[r2SCAN meta-GGA] rhombohedral GaZnNi2Ge2 (R3m): formation energy = -0.21 eV/atom
[r2SCAN meta-GGA] Pb2HfO6 (Pbcn): formation energy = -1.88 eV/atom
[r²SCAN+U] monoclinic Mo7Mg3O24 (Pc): formation energy = -2.13 eV/atom
[r²SCAN+U] rhombohedral Ta4Ni5Ba10O30 (R-3m): formation energy = -2.61 eV/atom
[HSE06 hybrid DFT] monoclinic Al2GaLiO2N2 (P2_1): formation energy = -1.90 eV/atom
[r²SCAN+rVV10] orthorhombic TaSe5 (Cmcm): formation energy = -0.43 eV/atom
[r²SCAN+rVV10] trigonal Nb2SnInS4 (P3m1): formation energy = -0.96 eV/atom
[r²SCAN+rVV10] tetragonal CuAg2AsSe4 (I-4): formation energy = -0.11 eV/atom
[r²SCAN+rVV10] Sc2TeSe2 (Fdd2): formation energy = -1.78 eV/atom
[HSE06 hybrid DFT] orthorhombic Ti3Au2La2O10 (Cmce): formation energy = -2.75 eV/atom
[r2SCAN meta-GGA] monoclinic TaRhSr2O6 (P2_1/c): formation energy = -2.76 eV/atom
[r2SCAN meta-GGA] trigonal Zr7NiTe14 (P-3): formation energy = -0.98 eV/atom
[r2SCAN meta-GGA] trigonal ReB (P-3m1): formation energy = -0.37 eV/atom
[r2SCAN meta-GGA] cubic SnNi6MgN2 (Fm-3m): formation energy = -0.14 eV/atom
[r²SCANh] triclinic AlLa7Ca16Sb8O48 (P1): formation energy = -2.83 eV/atom
[r2SCAN meta-GGA] trigonal Nb9NaC6Se6 (P-31m): formation energy = -0.82 eV/atom
[HSEsol] Si(SO4)2 (Pnnm): formation energy = -1.69 eV/atom
[r²SCAN+rVV10] monoclinic In2Y4Se7 (P2_1/m): formation energy = -1.71 eV/atom
[r2SCAN meta-GGA] monoclinic CsMg2B5F20 (C2/m): formation energy = -3.28 eV/atom
[r²SCAN+U] rhombohedral KMn2P3O12 (R-3c): formation energy = -2.27 eV/atom
[r2SCAN meta-GGA] trigonal Zr18K8N27 (P-3m1): formation energy = -1.54 eV/atom
[r²SCAN+rVV10] monoclinic Bi3AuPd (Pm): formation energy = -0.09 eV/atom
[vdW-DF3-opt2] CsCu2Sb (P4/nmm): formation energy = -0.14 eV/atom
[r²SCAN+rVV10] Cs2WO(O2)F4 (Cmc21): formation energy = -2.58 eV/atom
[r²SCAN+rVV10] rhombohedral Sn2Bi2Te3 (R-3m): formation energy = -0.17 eV/atom
[r2SCAN meta-GGA] Cu15V9O32 (C2/m): formation energy = -1.66 eV/atom
[r2SCAN meta-GGA] hexagonal SnCu2Sb2 (P6_3/mmc): formation energy = 0.13 eV/atom
[r2SCAN meta-GGA] trigonal Zr2ON2 (P-3m1): formation energy = -2.29 eV/atom
[r²SCAN+rVV10] rhombohedral AlBa2Se3 (R-3c): formation energy = -1.82 eV/atom
[r²SCAN+rVV10] tetragonal AcLa24As23 (I422): formation energy = -1.47 eV/atom
[DFT (PBEsol)] TiVN2 (R-3m): formation energy = -1.55 eV/atom
[r2SCAN meta-GGA] monoclinic Ga16Zn5Ge3As24 (P2): formation energy = -0.36 eV/atom